Simulation summary

compound & case & theory & remark & result \\
\hline
tetragonal (P42/nmc) ZrO2 with Gd on 12.5% of the cation sites and compensating vacancies on 3.12% of the O sites & clamped to the polar phase's (111) plane at -2% biaxial strain, in its own lowest orientation, one quasi-random Zr28Gd4O62 cell & HSE06 on r2SCAN+rVV10 geometries & not checked against measurements; the tetragonal cell is distorted, and is tetragonal only on average; 4f levels left out & theoretical E_g (counting any defect levels) 5.5 eV \\
CaTiO3 perovskite & (001) film clamped to the lattice of SrMoO3, space group Pmn21 & DD-PBE0 on r2SCAN+rVV10 geometries & not checked against measurements & theoretical E_g 4.6 eV \\
zb-GaN:Ge with Ge on 6.25% of cation sites and compensating cation vacancies on 2.08% & unstressed, disorder represented by a single Ga44Ge3N48 quasirandom cell & r2SCAN+rVV10 & the same calculation in HSE06 missed its lab check & theoretical E_g (counting any defect levels) 1.2 eV \\
wurtzite-structure AlN containing 16.7 at.% boron and 16.7 at.% lutetium relative to total cations & unstressed, disorder represented by a single Al32B8Lu8N48 quasirandom cell & DFT (PBEsol) & the same calculation in HSE06 missed its lab check & theoretical E_g (counting any defect levels) 2.7 eV \\